Simulation summary

## Yb2Fe3O7 in P63/mmc
HSE06 results
theoretical band gap: 0.00 eV